First-principles data

W₄Se₇Te [Cm] (biaxially strained by +2.4% in the (100) plane) was studied in GFN1-xTB (tight binding), where its hole conductivity effective mass (directional harmonic mean) equals 0.665 m0, its E_strain equals 12.23 meV per atom and its mean biaxial stress (tension positive) equals 4.181 GPa.
Fe7Ru [Im-3m] was studied in PBEsol, where its mean atomic volume equals 11.5 Å^3/atom.